Chevrel-phase TlMo6Se8 / r²SCAN / formation energy: -0.60 eV/atom